Calculations on C1 La1 Lu1 O1 [R3m] with PBE yield a lowest optical phonon frequency at Γ (imaginary shown as negative) of 78.04 cm⁻¹.